Calculated properties

| formula | space group | system | method | ionisation energy [eV] |
|---|---|---|---|---|
| CuPt-ordered In2AsSb | R3m | (11-20) surface, 6.7 Å film | PBEsol+D3 | 4.68 |
| anduoite (ruthenium diarsenide) | - | (010) slab, film 15.4 angstroms in thickness | DFT (r2SCAN) | 5.19 |